Calculated properties

formula & symmetry & case & theory & remark & hole mass (harmonic mean over directions) [m_e] \\
\hline
ZrSnS4 & C2/m & sheet, 2 layers & TASK & - & 0.607 \\
cubic scandium trifluoride & Pm-3m & - & r2SCAN meta-GGA & doubtful & 3.423 \\